Calculated properties

Calculations on Ir on Si's site in 4H-SiC [P63mc] (4H polytype, charge 0, spin 1/2, on the hexagonal site of Si, about Cs symmetry, nucleus: C with 3 Si at 1.86 to 1.90 Å and 1 Ir at 1.99 Å, 1.99 Å from the atom with the most spin, mean of 2 alike) with PBEsol on HSE06 geometries yield a ¹³C isotropic hyperfine parameter a_iso of -1.45 MHz, a b(¹³C) (where A∥ = a + 2b) of 5.12 MHz and a net spin within the atom's Voronoi cell of 0.060 electrons. With r²SCAN on HSE06 geometries, we obtain for a Mo substitutional in cubic C [Fd-3m, no. 227] (charge +1, spin 1/2, about C2v symmetry, nucleus: C with 4 C at 1.50 to 1.56 Å, 2.63 Å from the atom with the most spin, mean of 4 alike) (remark: in a test radical the isotropic part was over 25% off the all-electron value) a ¹³C isotropic hyperfine parameter a_iso of 28.7 MHz and a b(¹³C) (where A∥ = a + 2b) of 2.33 MHz.